According to PBEsol on HSE06 bands+SOC, GeSi3 in R3m (-1.6% biaxial strain in the (0001) plane) (remark: doubtful) has a direction-averaged hole drift mobility at 300 K of 2103 cm²/(V s), a μ_h (strain-plane average, 300 K) of 2822 cm²/(V s) and a μ_p normal to the strained plane at 300 K of 664.1 cm²/(V s).
According to revTPSS, lithium hexafluoroplumbate(IV) in P-31m has a ΔE_f of -2.42 eV per atom.
According to DFT-r2SCAN, GaBaSiF in P4/nmm (on the lattice of BaAlSiF) (remark: doubtful: a control may not isolate what it is meant to, or may not be quite as described; without LO-TO splitting) has a maximum zone-center phonon frequency (no LO-TO splitting) of 307 1/cm.
According to revTPSS, intermetallic BaMgAu in P-6m2 has a calculated electronic band gap of 0.00 eV.
At the DFT-PBEsol level, AlIn2P2Sb in P3m1 shows a lowest Γ-point phonon frequency excluding acoustic modes (imaginary reported as negative) of 36.07 1/cm.
According to DFT (LDA), SnGeSi6 in P3m1 has a density of states N(E) averaged over approximately E_F ± 0.2 eV of 0.073 states/eV per atom.
According to PET-OMat-S (machine-learned potential), MgAg2SnS4 in P-42m (-3% biaxial strain in the (001) plane) has an energy difference ΔE with respect to the unstrained lattice of 7.177 meV/atom and a mean biaxial stress (tension positive) of -1.609 GPa.
At the PET-OMAD-S (machine-learned potential) level, CdGaAsS in R3m (remark: without LO-TO splitting) shows a maximum zone-center phonon frequency (no LO-TO splitting) of 308 1/cm.
At the DFT-r2SCAN level, the molybdenum nickel silicide Mo2NiSi2 in P4/mbm shows a V/N of 13.2 Å³/atom.
At the SOGGA11 level, the strontium barium oxide SrBaO2 in I41/amd shows a V/N of 20.0 Å³/atom.
At the HISS level, cubic antiperovskite ZnFe3C shows a density of states N(E) averaged over approximately E_F ± 0.4 eV of 0.277 states/eV per atom, a spin polarization around the Fermi energy of -57.65 % and a maximum spin magnetic moment on a single atom of 2.984 μB.
At the DFT-PBEsol level, HIrSSe in R3m shows a V/N of 17.8 Å³/atom.
At the TPSS level, iron monosilicide in Pm-3m (+1% biaxial strain in the (110) plane) (remark: doubtful) shows a mean magnitude of the group velocity on the Fermi surface of 1.536 10⁵ m/s.
According to DFT-PBEsol, intermetallic Cu4AgIn in C2/m (on the lattice of Au4AgIn) has a density of states N(E) averaged over approximately E_F ± 0.2 eV of 0.354 states/eV per atom.
According to DFT-HSE06, intermetallic Sr2AgCd in Amm2 (on the lattice of Sr2AgZn) has a calculated electronic band gap of 0.00 eV.
At the DFT-r2SCAN level, the sodium silver scandium chloride NaAg2ScCl6 in R3 shows a mass density of 3.445 g cm⁻³, an average nearest-neighbour interatomic distance of 2.554 Å, a lattice parameter along the a axis of 6.770 Å, a unit cell dimension c of 18.08 Å and a mean Sc-site bond distance (CN = 6) of 2.503 Å.